NaPt2Se3 (P63mc): calculated and measured properties

### Lattice constant a
| source | value | notes |
|---|---|---|
| PBEsol | 7.411 Å | calculated |
| expt. | 7.346 Å | - |

### Lattice constant c
| source | value | notes |
|---|---|---|
| PBEsol | 11.36 Å | calculated |
| expt. | 11.618 Å | - |